crystal, system, method, remark, result
p(2×2) asymmetric-dimer reconstruction of clean Si(100), "F atom (bonded to Si, and to Si of the surface) of intact adsorbed SiMe3F, θ = 0.85 nm⁻²", HSE06 ΔSCF on r2SCAN+rVV10 geometries, "not checked against measurements; at best metastable, as a reacted form is lower", core-level F 1s binding-energy shift (relative to F bonded to Si in gaseous SiMe3F) 0.61 eV
bare monoclinic HfO2(-111), "F atom (in C4F5; bonded to C, and to Hf of the surface) of reacted hexafluorobutadiene (split into C4F5 (on Hf and O) and F (on Hf)), coverage 0.76 per nm²", r2SCAN ΔSCF on r2SCAN+rVV10 geometries, not checked against measurements; other products may be lower, "EB(F 1s) − EB(F 1s of gaseous C4F6, site bonded to C at 1.35 Å) -0.76 eV; initial-state part of the F 1s shift (relative to F bonded to C in gaseous C4F6, 1.35 Å from its heavy neighbour) 0.98 eV; final-state (screening) part of the F 1s shift (relative to F bonded to C in gaseous C4F6, 1.35 Å from its heavy neighbour) -1.74 eV"